First-principles data

amorphous InGaZnO$_4$, Ga atom (bonded to 4 O; 2.98 Å from the defect) at an O vacancy holding one H (charge -1; as H on metal; the missing O was bonded to 1 In, 1 Ga and 1 Zn; nearest metals Zn at 2.0 Å, In at 2.1 Å, Ga at 2.2 Å, Ga at 2.6 Å and Ga at 2.9 Å) | HSE06 on r2SCAN geometries (remark: such values missed their lab check; a learned potential made the glass; it may ionize in a larger cell; metals trap two of the electrons, and in HSE06 such forms are almost never as stable as charge +1) | gallium-71 quadrupolar coupling C_Q: 13.2 MHz